Bi23 Ir1 O36 (P1) by HSE06 -> calculated energy gap 2.34 eV
(20-1)-oriented La2 O3 surface (C2/m) by r2SCAN -> r2SCAN-calculated energy of nondissociative adsorption of H2 -0.09 eV
(01-14)-oriented Pb2 Ra1 Se2 Te1 surface (P-3m1) by r²SCAN+rVV10 -> IP 4.40 eV
ordered GeTe0.25Se0.75 (R3m) by r²SCAN+rVV10 -> mass per unit volume 5.56 g/cm³, energy above the convex hull of competing phases 66 meV/atom, cohesion energy 3.48 eV/atom
(10-2)-oriented ordered OsGe0.5Si0.5 surface (P21) by r2SCAN -> E_vac − E_F 4.88 eV
(116)-oriented Ge6 Pt11 surface (P-4m2) by r2SCAN -> E_vac − E_F 5.06 eV
Cd2 Fe2 Ni3 (I4/mmm) by a learned potential, on a structure that the potential relaxed and DFT didn't -> MLIP-relaxed volume (no DFT relaxation) 13.68 Å^3/atom, E_f (MLIP energy and geometry, not DFT-relaxed) 0.000 eV/atom, energy relative to competing phases from a machine-learning potential, on a geometry optimized with the potential but not with DFT 70 meV/atom
Zn2RuCl6 (C2/m), (001) surface by r²SCAN+rVV10 -> IP 5.77 eV
I2 Li4 Mg1 Si1 Te4 (C222) by the study of doping limits (r²SCAN+rVV10, against HSE06's band edges) -> p-type pinning level E_pin − E_VBM 0.59 eV, n-type dopability limit below the conduction-band minimum (CBM) 0.81 eV, minimum of the electron and hole doping limits 0.59 eV
Ag2 Se3 Si1 (Cmc21) by HSE06 -> calculated energy gap 1.49 eV
(001)-oriented C2 Ga1 S4 Zr4 surface (P2/m) by r2SCAN -> E_vac − E_F 4.92 eV
C15 Hf8 Sc4 Ta4 (R-3m), dilute O dopant by r2SCAN -> E_sol(O_C) -5.69 eV, solution energy of O on the C site at saturation 1.05 eV, change in supercell volume on replacing one carbon atom with oxygen -1.0 Å^3
MnAl7Nb8O31F (Pm), (001) surface by r2SCAN (remark: may be polar) -> surface formation energy 0.92 J/m^2
Be1 Sb2 Sr2 (I-42d) by r²SCAN+rVV10 -> mean atomic volume 29.2 Å^3/atom
Fe1 Mn2 Rh4 Sb1 (I4/mmm) by r2SCAN -> mass per unit volume 9.88 g/cm³, energy above the convex hull of competing phases 44 meV/atom, cohesion energy 4.84 eV/atom, DOS at E_F 0.49 per eV per atom
SrLa2TaS6Cl (P21) by r2SCAN -> ΔE_f -2.07 eV/atom
Al1 Cl6 Ir1 (C2) by r²SCAN+rVV10 -> mass per unit volume 4.08 g/cm³, energy above the convex hull of competing phases -8 meV/atom, cohesion energy 3.70 eV/atom
Zn2NCl (Pna21) by r2SCAN -> mean atomic volume 16.9 Å^3/atom
(001)-oriented Au4 Ca2 K1 surface (I4/mmm) by r2SCAN -> surface formation energy 0.36 J/m^2
ordered Bi2Te0.5Se2.5 (P-3m1) by a fit to the RPA's screening (on r²SCAN's bands) -> range-separation parameter μ 1.16 Å⁻¹
(112)-oriented Cu1 Lu5 Pd2 surface (I4/mcm) by r2SCAN -> surface formation energy 1.19 J/m^2
Al12 O17 (Cmcm) by r2SCAN -> ion-clamped dielectric constant (r²SCAN) 3.11
Ag1 Sn2 Y1 (P4/mmm) by r2SCAN -> net magnetic moment μ 0.00 μB/atom
CaMnP4O12 (C2/c) by r²SCAN+U -> net magnetic moment μ 0.00 μB/atom